First-principles data

Formula	Symmetry	Case	Theory	Net magnetic moment [μB/atom]
cubic AuPt4Tb	F-43m	-	PBEsol+SOC	1.01
orthorhombic NbCr2TiO8	C222	-	MS2	0.42
TiCrAs2	Pmc21	-	HSE06 hybrid DFT	0.78
rhombohedral GaRuO3	R-3	-	r2SCAN meta-GGA	0.20
CrSb2O6	P42/mnm	-	DFT (PBEsol)	0.31
Zr3CrAl2C2	P3m1	-	BEEF-vdW	0.18
orthorhombic Ni4Pt2FeMn	Pmm2	+0.8% biaxial strain in the (001) plane	DFT (PBEsol)	1.21
tetragonal Ni2PtMn	P4/mmm	at 2.5 GPa	optB88-vdW	1.17
Ni2In-type MnFeGe	P63/mmc	-	MGGAC	2.02
orthorhombic BiIn2Au3Co2	Pmm2	-	MGGAC	0.41
tetragonal CuRuW	I4mm	on the lattice of NbRuCu	DFT (PBEsol)	0.10
tetragonal GaFeLa2C	P4/mmm	-	DFT (PBEsol)	0.08